DFT results

Task: estimate the LDA + Kubo-Greenwood on PBEsol geometries result for random substitution of titanium by molybdenum in titanium disilicide (TiSi2) [Fddd] (11.9 per 100 lattice sites, or 36% of the Ti sites, atoms at rest, averaged over directions).
Answer: residual (zero-temperature) resistivity 105 μΩ·cm and residual resistivity per unit defect concentration 8.8 μΩ cm per % of sites

Task: estimate the r2SCAN + Kubo-Greenwood on PBEsol geometries result for random substitution of copper by niobium in copper (Cu) [Fm-3m] (12.0 per 100 lattice sites, atoms at rest, averaged over directions).
Answer: residual (zero-temperature) resistivity 125 μΩ·cm and residual resistivity per unit defect concentration 10 μΩ cm per % of sites

Q: What does r2SCAN + Kubo-Greenwood on PBEsol geometries give for randomly placed Al atoms on Zr sites in Zr4Al3 [P6/mmm] (6.2 per 100 lattice sites, or 11% of the Zr sites, atoms at rest, averaged over directions)?
A: The residual (zero-temperature) resistivity is 111 μΩ·cm and the residual resistivity per unit defect concentration is 18 μΩ cm per % of sites.

Task: estimate the LDA + Kubo-Greenwood on PBEsol geometries result for randomly placed Ni atoms on Al sites in Ni3Al [Pm-3m] (12.0 per 100 lattice sites, or 48% of the Al sites, begun with parallel moments, atoms at rest, averaged over directions, two spin channels in parallel) (remark: spin mixing could raise it; spin-orbit coupling, which is left out, would probably raise it; any ferromagnetism of this host is weak, and may not be real).
Answer: residual (zero-temperature) resistivity 27.8 μΩ·cm and residual resistivity per unit defect concentration 2.3 μΩ cm per % of sites

Q: What does LDA + Kubo-Greenwood on PBEsol geometries give for random substitution of aluminum by tin in aluminium (Al) [Fm-3m] (5.8 per 100 lattice sites, atoms at rest, averaged over directions)?
A: The residual (zero-temperature) resistivity is 2.1 μΩ·cm and the residual resistivity per unit defect concentration is 0.36 μΩ cm per % of sites.

Q: What does LDA + Kubo-Greenwood on PBEsol geometries give for random substitution of aluminum by magnesium in scandium trialuminide (Al3Sc) [Pm-3m] (12.0 per 100 lattice sites, or 16% of the Al sites, atoms at rest, averaged over directions)?
A: The residual (zero-temperature) resistivity is 21.8 μΩ·cm and the residual resistivity per unit defect concentration is 1.8 μΩ cm per % of sites.

Q: What does PBEsol + Kubo-Greenwood give for random substitution of aluminum by tin in copper dialuminide (CuAl2) [I4/mcm] (6.2 per 100 lattice sites, or 9% of the Al sites, atoms at rest, averaged over directions) (remark: may be somewhat high, as the method gives the perfect crystal a resistivity too)?
A: The residual (zero-temperature) resistivity is 3.5 μΩ·cm and the residual resistivity per unit defect concentration is 0.57 μΩ cm per % of sites.

Task: estimate the PBEsol + Kubo-Greenwood result for randomly placed Ni atoms on Rh sites in RhAl [Pm-3m] (11.8 per 100 lattice sites, or 24% of the Rh sites, atoms at rest, averaged over directions).
Answer: residual (zero-temperature) resistivity 33.1 μΩ·cm and residual resistivity per unit defect concentration 2.8 μΩ cm per % of sites

Task: estimate the r2SCAN + Kubo-Greenwood on PBEsol geometries result for randomly placed V atoms on W sites in W [Im-3m] (6.0 per 100 lattice sites, atoms at rest, averaged over directions) (remark: the extrapolation to zero broadening is over 20% unsure; spin-orbit coupling, which is left out, would probably raise it).
Answer: residual (zero-temperature) resistivity 0.82 μΩ·cm and residual resistivity per unit defect concentration 0.14 μΩ cm per % of sites

Q: What does LDA + Kubo-Greenwood on PBEsol geometries give for amorphous Ti48B12N40 (melt-quenched, atoms at rest) (remark: the same calculation in r2SCAN missed its lab check on glasses; some light atoms bonded to each other; a learned potential made the glass)?
A: The residual electrical resistivity ρ_res is 259 μΩ·cm.

Q: What does LDA + Kubo-Greenwood on PBEsol geometries give for amorphous Ti54N36O10 (melt-quenched, atoms at rest) (remark: the same calculation in r2SCAN missed its lab check on glasses; one sample is partly crystalline; a learned potential made the glass)?
A: The residual electrical resistivity ρ_res is 238 μΩ·cm.

Task: estimate the LDA + Kubo-Greenwood on PBEsol geometries result for amorphous-phase Ru72Ta18N10 (melt-quenched, atoms at rest) (remark: the same calculation in r2SCAN missed its lab check on glasses; a learned potential made the glass).
Answer: residual electrical resistivity ρ_res 119 μΩ·cm